crystal & theory & remark & binding energy (at its deepest site, against the free atom, positive if bound) [eV] & energy relative to ½ Br2 (at its deepest site) [eV] \\
\hline
one Br atom on unsupported pristine monolayer MoS$_{2}$ in the 1H phase & rev-vdW-DF2 on r²SCAN+rVV10 geometries & barely checked against measurements & 0.83 & 0.41 \\